Simulation summary

DFT (r2SCAN) predicts that BiTa4Na (P4/nmm) has an average surface energy of the equilibrium crystal shape of 0.64 J/m2, an area fraction of the dominant facet family in the Wulff shape of 64 %, a flatness of the equilibrium crystal shape of 3.5, an equilibrium crystal shape (ECS) elongation of 1 and a formation energy at a particle size of 5 nm of 0.130 eV atom⁻¹.
r2SCAN+U+rVV10 predicts that a (111) slab of CuLiO2 (P21/c) has an IP of 5.6 eV.
DFT-PBEsol gives TlCO3 (Cmcm) a calculated energy band gap of 0.0 eV.
DFT (r2SCAN) gives TlPbCl3 (Pnma) a total magnetic moment per atom of 0.0 μB/atom.
DFT (r2SCAN) predicts that AuAgPt4 (C2/m) (remark: the magnetic order is undecided) has a maximum on-site magnetic moment of 0.27 μ_B, a μ_0M_s of 0.10 T, a magnitude of the spin polarization at the Fermi level of 13 % and an energetic preference for ferromagnetism over the lowest-lying alternative ordering of 0.0 meV per magnetic atom.
r2SCAN+rVV10 predicts that ZrMg2Te4 (P2/m) has a ΔHf of -1.0 eV atom⁻¹.
r2SCAN+rVV10 predicts that a (100) slab of TaLi3Te4 (P-43m) has an IP of 4.6 eV.
DFT (r2SCAN) gives alpha-NaTiO5P a V/N of 11 A^3/atom.